unimolecular gas-phase decomposition of Fe(CO)4(NH3) to Fe(CO)3(NH3) + CO | r²SCAN-D4//ωB97X-D3(BJ) (remark: not checked against measurements; the double hybrid and the other functionals disagree) | BDE at 0 K 1.47 eV
thermal ALD of NiSi2 on Si-terminated NiSi2(111) from NiCp2, then Si2Cl6, then H2, doses: 10 Pa for 2 s then 100 Pa for 10 s then 100 Pa for 10 s, with 5 s purges | a mean-field microkinetic model on optB88-vdW//rev-vdW-DF2 (worse than guessing on published processes) (remark: this model missed its lab check; growth from the precursor alone may be false; the model has no sink for the precursor's carbon, so any that stays limits growth; saturation is unsure, as dense layers rebuild the surface; no growth of NiSi2, with solid SiC favoured; that may be false, as this functional puts deposition too far uphill; not yet steady) | net Ni atom uptake per ALD cycle at 200 °C 0.014 atoms/nm² | net Si atom uptake per ALD cycle at 200 °C 0.013 atoms/nm²
the reaction NH3* → NH2* + H* on Ru(0001) precovered with 1.9 acac per nm², 1.59 nm² cell, acac: acetylacetonate | RPBE//rev-vdW-DF2 (remark: the barrier may be too high, as the path starts above the reactants' lowest state) | activation energy from the adsorbed reactant 1.80 eV | reverse reaction barrier with respect to separately adsorbed products 1.26 eV
the gas-phase dissociative electron attachment e⁻ + PF2Br → PF2 + Br⁻ | ωB97M-V//ωB97X-D3(BJ) (remark: not checked against measurements) | thermochemical reaction threshold ΔE(0 K) -0.28 eV
InGaZnO4 (amorphous, low density, 5.24 g/cm³), Zn atom (neighbours O at 1.84, 1.91 and 1.99 Å; nearest metal Ga at 2.73 Å; 2.75 Å from the defect) at an O vacancy (charge +2; the missing O was bonded to 2 Ga and 1 Zn; nearest metals Zn at 2.8 Å, Ga at 3.0 Å, Ga at 3.1 Å, Ga at 3.1 Å and Zn at 3.1 Å) | LAK ΔSCF on r²SCAN geometries (remark: not checked against measurements; a learned potential made the glass; includes a lasting rearrangement of the glass; without the cell's charged background, about 0.2 eV higher per unit of positive charge) | XPS chemical shift ΔEb of the Zn 2p level relative to its mean in the defect-free film 1.17 eV
Cr(C6H6)2 (solid), molecular crystal, space group Pa-3, 4 formula units per primitive cell | r²SCAN+rVV10//rev-vdW-DF2 (remark: the same calculation in rev-vdW-DF2 missed its lab check on differences between like compounds; melting and decomposition are ignored) | log10 of the vapor pressure in Pa at 25 °C -3.0 | log10 of the vapor pressure in Pa at 75 °C -0.6 | log10 of the vapor pressure in Pa at 125 °C 1.2 | log10 of the vapor pressure in Pa at 175 °C 2.6 | equilibrium sublimation temperature at p = 1 Torr 430 K
hydroxylated α-Al2O3(0001), with 15.3 bridging OH per nm², reaction O-H* + HfCl4 → O-HfCl3* + HCl (first ligand exchange), 1.37 nm² cell | r²SCAN+rVV10 | transition-state interatomic distance of the H–Cl bond made in the reaction 1.40 Å | transition-state interatomic distance of the Hf–O bond made in the reaction 2.07 Å | transition-state interatomic distance of the O–H bond broken in the reaction 1.51 Å | transition-state interatomic distance of the Hf–Cl bond broken in the reaction 3.00 Å | lower bound on the magnitude of the imaginary frequency at the transition state 216 cm⁻¹
amorphous InGaZnO_x (In/Ga/Zn molar ratio 2/1/3), O atom (of a hydroxyl; neighbours In at 2.17 Å (which has 6 O), In at 2.28 Å (6 O), In at 2.46 Å (4 O); H at 1.051 Å; 1.05 Å from the defect) at interstitial H (charge -1; as a hydroxyl; nearest metals Zn at 2.4 Å, Zn at 2.5 Å, In at 2.6 Å, In at 2.6 Å and In at 2.7 Å) | LAK ΔSCF on r²SCAN geometries (remark: a learned potential made the glass; metals trap two of the electrons, and in HSE06 such forms are almost never as stable as charge +1; includes a lasting rearrangement of the glass; without the cell's charged background, about 0.2 eV higher per unit of positive charge) | XPS chemical shift ΔEb of the O 1s level relative to its mean in the defect-free film 0.51 eV
Si2Cl6* dissociation into SiCl2SiCl3* and Cl* on the Si-terminated (112) surface of tetragonal MoSi2 with 9.7 preadsorbed O atoms per nm², surface cell area 1.24 nm² | harmonic transition-state theory on rev-vdW-DF2 (remark: this method missed its lab check on clean surfaces' barriers; the layer has a lower arrangement that the search missed; the surface itself rearranges; counts from the reactant's rearranged layer; the search may have missed a lower arrangement of the layer; may include a further rebuilding of the surface; the barrier may be too low, as DFT didn't follow the whole path) | log10 of the reactive sticking probability at 300 °C, assuming no blocking by the layer -8.0
amorphous TiO2 with 4.1 OH per nm², reaction O-H* + MoO2Cl2 → O-MoOCl2(OH)*, 1.46 nm² cell, gas at 10 Pa | transition-state theory on HSE06-D3(BJ)//r²SCAN+rVV10 (remark: r2SCAN+rVV10 missed its lab check on sticking probabilities; a lower path may exist; one patch of a glass that a learned potential made; the product can fall back, so it assumes a further step that takes 1 s; with estimated vibrations) | log10 of the site-normalised net rate (s⁻¹) at 150 °C, parallel reactions not considered -1.6 | log10 of the site-normalised net rate (s⁻¹) at 250 °C, parallel reactions not considered -1.6 | log10 of the site-normalised net rate (s⁻¹) at 350 °C, parallel reactions not considered -3.5 | log10 of the site-normalised net rate (s⁻¹) at 450 °C, parallel reactions not considered -5.0
free-standing wz-ZnO(11-20) (bulk space group P6_3mc, thickness of 10 cation layers), before adsorption | one-shot HSE06 on r²SCAN+rVV10 orbitals and geometries (remark: not checked against measurements) | specific surface energy (mean of both faces) 1.04 J m-2 | relative energy (bulk P63mc wurtzite taken as zero) 188.8 meV per cation
surface reaction CHCOH_ads → CCOH_ads + H_ads on single-crystal Ir(211) | optB88-vdW//rev-vdW-DF2 (remark: not checked against measurements) | ΔE_rxn (species adsorbed separately) -0.13 eV
V_O with 2 added F near the a-HfO2/a-In2O3 interface, at a depth of 0.6 Å in amorphous In2O3 from interface 1 | HSE06 hybrid DFT (remark: one site in one model; a lower structure may be missing; not checked against measurements) | passivation reaction energy referenced to F2 molecules, with the Fermi level at mid-gap of amorphous In2O3 (negative = exothermic) -4.84 eV | passivation reaction energy using 2 HF as the source and giving off H2 (negative for exothermic), with EF at mid-gap of amorphous In2O3 0.97 eV
clean TiN(100) vs. amorphous Si3N4 (4.3 NH2/nm², 4.3 NH/nm²), initial uptake of RuO4 after the inhibitor trimethoxy(phenyl)silane (100 Pa; a layer with a one-molecule gap in each cell wherever it stays), precursor pressure of 10 Pa | transition-state theory on r²SCAN+rVV10 (no better than guessing on published processes) (remark: this method missed its lab check on sticking probabilities; first steps on ideal surfaces, not a film's selectivity; one patch of a glass that a learned potential made; the limits are for a further step that takes 1 s or no time; the slab has a lower form; this approach missed its lab check on selectivity; uptake on TiN(100) may be too high) | log₁₀ of uptake rate on TiN(100) over Si3N4 (lower limit, 150 °C) 7.5 | log₁₀ of uptake rate on TiN(100) over Si3N4 (lower limit, 250 °C) 6.9 | log₁₀ of uptake rate on TiN(100) over Si3N4 (lower limit, 350 °C) 6.4 | upper-bound log10 uptake-rate ratio TiN(100)/Si3N4 at 150 °C 10.4 | upper-bound log10 uptake-rate ratio TiN(100)/Si3N4 at 250 °C 9.2 | upper-bound log10 uptake-rate ratio TiN(100)/Si3N4 at 350 °C 8.4
gas-phase dissociation Ir(MeCp)(chd) → Ir(chd) + MeCp, chd: 1,3-cyclohexadiene | B2GP-PLYP-D3(BJ)//ωB97X-D3(BJ) (remark: not checked against measurements) | BDE at 0 K 5.72 eV
V_O in amorphous Ga-Zn-O (Ga:Zn = 2:1 at. ratio), number of atoms: 168, sample index: 3 | HSE06 (relaxed in HSE06) + transition-state theory with r²SCAN prefactors (remark: a learned potential made the glass; not checked against measurements) | log D (base 10, D in cm²/s) for the +2 charge state at 100 °C -25.1 | log D (base 10, D in cm²/s) for the +2 charge state at 200 °C -19.8 | log D (base 10, D in cm²/s) for the +2 charge state at 300 °C -16.4 | log D (base 10, D in cm²/s) for the +2 charge state at 400 °C -14.1
germanium–rhenium neutral-atom pair in isolation, pair potential normalized to the Coulomb repulsion of the bare nuclei, lowest electronic state obtained | scalar-relativistic r²SCAN (remark: not checked against measurements; lacks spin-orbit coupling, which matters here) | Coulomb screening factor for atoms 1 Å apart 0.00518 | Coulomb screening factor for atoms 1.1 Å apart 0.00359 | Coulomb screening factor for atoms 1.2 Å apart 0.00250 | Coulomb screening factor for atoms 1.3 Å apart 0.00172 | Coulomb screening factor for atoms 1.4 Å apart 0.00115 | Coulomb screening factor for atoms 1.5 Å apart 0.000747
YAlGe in No. 63, r2SCAN cell and atomic positions, with b > c > a | DFT (PBEsol) | G/A (ballistic) across (111) 0.396 ×10¹⁵ S/m²
reaction SiHI3* → SiHI2* + I* on Ru/Si-terminated CsCl-type RuSi(110) | rev-vdW-DF2 (remark: it probably has a faster way to split; DFT didn't follow the whole path) | stretched I-Si bond length in the TS geometry (bond breaking) 2.53 Å | transition-state imaginary-mode wavenumber with immobile slab atoms, sign dropped 18 cm⁻¹ | net atomic Bader charges summed over the adsorbate in the transition state 0.12 e | ZPE correction to Ea,fwd -0.01 eV
4H-SiC in P63mc, Al on Si's site, on the hexagonal site of Si, net spin 1 μB at charge 0 and 0 μB at charge -1 | DD-r²SCAN (remark: from an extrapolated curve; such values missed their lab check) | reorganization energy in charge state 0, from the optimized geometry of charge state -1 0.14 eV | Huang–Rhys S of the final charge state 0 after a vertical transition at the geometry of charge state -1 1.8
cobalt disilicide in No. 225, Ag interstitial | r2SCAN meta-GGA (remark: not checked against measurements; it pushes an atom of Co off its site) | dissolution energy of Ag, referenced to bulk Ag 2.37 eV
molybdenum monocarbide in No. 187, H trapped at a vacancy of C, H neighboring 6 Mo and 8 C, vacancy creation included, reference states: H2(g) for added H, elemental carbon for removed C | PBEsol on rescaled r²SCAN geometries (remark: not checked against measurements) | solution energy E_sol excluding zero-point energy 1.93 eV | heat of solution with the ZPE correction calculated in r2SCAN 1.93 eV
SiHMe3 adsorbed on amorphous SiO2 with 4.1 OH per nm², coverage 0.69 per nm², intact | r²SCAN+rVV10 (remark: one small patch, and a learned potential made the glass; the surface is metastable, as it has a lower form) | total Bader charge summed over the adsorbate atoms, net of nuclear charge 0.03 e | adsorption-induced change in vacuum level, ΔE_vac -0.06 eV
CH3N(C)CH3 adsorbed on Al/Rh-terminated RhAl(110) | optB88-vdW//rev-vdW-DF2 (remark: the same calculation in rev-vdW-DF2 missed its lab check) | formation energy relative to CH4(g), NH3(g) and H2(g) 2.79 eV